Computed values

crystal, symmetry, system, theory, result
Ir3CuBe4(3 1 0) surface, "Im-3m, cubic", -, r2SCAN meta-GGA, surface formation energy 2.60 J/m2
GaZr4N4(0 1 0) surface, "Cmcm, orthorhombic", -, r2SCAN meta-GGA, surface formation energy 0.77 J/m2
Be31GeTe32, "P-43m, cubic", -, r2SCAN meta-GGA, formation energy from the elements -0.43 eV per atom
Pb3BiIr4O14, "Pmma, orthorhombic", -, r2SCAN meta-GGA, calculated density 11.10 g/cm3; energy relative to competing phases 1 meV/atom; cohesive energy 4.69 eV per atom; N(EF) 0.27 per eV per atom
Sr3Si2O7, "P21/c, monoclinic", -, r2SCAN meta-GGA, net magnetic moment μ 0.00 μB per atom
Sc2Co3Ga, "P63/mmc, hexagonal", -, DFT (PBEsol), average volume per atom 13.6 Å3/atom
BePtBr6, P1, (100) surface, r2SCAN meta-GGA, surface formation energy 0.03 J/m2
VW, Imma, -, r2SCAN meta-GGA, average volume per atom 14.5 Å3/atom
Ca2Mg2Ta2O9, "P-3c1, trigonal", -, HSE06 hybrid DFT, formation energy from the elements -2.96 eV per atom
CuHgInTe3, "Cm, monoclinic", -, r2SCAN+rVV10, calculated density 6.70 g/cm3; energy relative to competing phases 4 meV/atom; cohesive energy 2.76 eV per atom
CuBeGaSe3, Cc, -, r2SCAN+rVV10, formation energy from the elements -0.66 eV per atom
FeNi5Ge3(11-22) surface, "P63/mcm, hexagonal", -, r2SCAN meta-GGA, surface formation energy 1.49 J/m2
WAl4(0 1 0) surface, "Cm, monoclinic", -, r2SCAN meta-GGA, surface formation energy 1.61 J/m2
Sc3NbO, "Pm-3m, cubic", -, r2SCAN meta-GGA, surface energy γ of the lowest-energy face in its most stable termination 0.75 J/m2; work function Φ for the most stable facet and termination 2.79 eV
Li3Mn2TaO6, Fddd, -, r2SCAN+U, net magnetic moment μ 0.00 μB per atom
Cu7Se4, "P-43m, cubic", -, r2SCAN meta-GGA, formation energy from the elements -0.10 eV per atom
CsTa28Nb16Bi8, "P4/mmm, tetragonal", -, r2SCAN meta-GGA, formation energy from the elements -0.03 eV per atom
Mn3Ga4, C2/m, -, r2SCAN meta-GGA, average volume per atom 15.5 Å3/atom
stannite CuZn2GaSe4, -, -, HSE06 hybrid DFT, formation energy of the most stable exchange antisite pair 0.27 eV
LiAl2AsS2, I-4m2, -, HSE06 hybrid DFT, calculated Eg^dir 2.82 eV
Sr2TeS(10-14) surface, "R-3m, rhombohedral", -, r2SCAN+rVV10, ionization energy 4.40 eV
Zr2W3Os(21-31) surface, "R-3m, rhombohedral", -, r2SCAN meta-GGA, surface formation energy 3.03 J/m2
α-ThC2, -, helium interstitial, r2SCAN meta-GGA, change in total magnetic moment of the cell on adding one He atom 0.00 Bohr magnetons
TiSi17N24(2 0 -1) surface, "Pm, monoclinic", -, r2SCAN meta-GGA, surface formation energy 2.18 J/m2